DFT results

## amorphous HfO2 with 6.7 OH groups/nm², F atom (in ClF, which has no bond to the surface; bonded to Cl; accepting an H bond from O) of reacted ClF3 (split into ClF (with no bond to the surface) and 2 × F (on Hf)), coverage 0.84 per nm²
HSE06 ΔSCF on r2SCAN+rVV10 geometries results
remark: its lab check passed, but had no case like this; one small patch, and a learned potential made the glass; other products may be lower; less sure, as electrons probably drifted into a level that the hole pulls down
F 1s BE (vs. E_vac of the adsorbate-free surface, one-point calibration to experiment): 689.72 eV

## bare Rh(111) surface, F atom (bonded to S, and to Rh of the surface; one of 2 alike) of intact adsorbed SF4, coverage 1.01 per nm²
r2SCAN ΔSCF on r2SCAN+rVV10 geometries results
remark: its lab check passed, but had no case like this
BE(F 1s) relative to the Fermi edge with single-line experimental calibration: 683.95 eV